Simulation summary

Compound; Space group; System; Method; Remark; Result
Y6N5F; C2/m; +2% biaxial strain in the (001) plane; r2SCAN; -; mean atomic volume 15.1 Å^3/atom
GaNi6Si; P4/mmm; -; vdW-DF-cx; -; magnetization M 0.06 μB/atom
Nb2SbO7F; Cmmm; +3% biaxial strain in the (001) plane; r2SCAN; -; computed bandgap 1.59 eV
Ba4CuAgAu2O8; I4/mmm; at 2.5 GPa; vdW-DF; doubtful: the average over energy may be far from the value at the Fermi level itself, and can even change the other way; average DOS within approximately ±0.4 eV of the Fermi level 0.672 states/eV per atom